{"compound": "rhombohedral AlLaO3", "system": "bismuth replacing aluminum, charge 0, atom: Bi with 6 O at 2.19 to 2.20 Å, part of the defect", "method": "HSE06 ΔSCF on r2SCAN geometries", "remark": "such values missed their lab check, which had only other elements; the frozen core may make Bi's shifts too large", "Bi 4f core-level binding energy shift relative to substitutional Bi on the Al site in charge state +2 [eV]": -1.83}
{"compound": "cubic yttrium sesquioxide", "space_group": "Ia-3", "system": "Bi substituting for Y (Bi_Y), charge -2, on the Y site with 6 O at 2.25 to 2.33 Å, atom: Bi with 4 O at 2.25 to 2.71 Å, part of the defect", "method": "r2SCAN ΔSCF", "remark": "such values missed their lab check, which had only other elements; the frozen core may make Bi's shifts too large", "Bi 4f core-level binding energy shift relative to substitutional Bi on the Y site in charge state 0 [eV]": -2.02, "initial-state contribution to the Bi 4f core-level shift relative to substitutional Bi on the Y site in charge state 0 [eV]": -1.75, "final-state contribution to the Bi 4f core-level shift relative to Bi on the Y site in charge state 0 [eV]": -0.27}